PtSbSe4 (C2/m) by r2SCAN+rVV10 => layer spacing in the crystal 5.83 Å, shortest contact between layers 3.59 Å